CH3CH(CH3)NC(CH2)NCH(CH3)CH3 adsorbed on Co/Si-terminated CoSi2(110) by rev-vdW-DF2 => nearest surface Si distance from adsorbate N 1.91 angstrom, nearest surface Co distance from adsorbate N 2.08 angstrom, longest C-C bond length in the adsorbate 1.53 angstrom, d_max(C-N) within the adsorbate 1.55 angstrom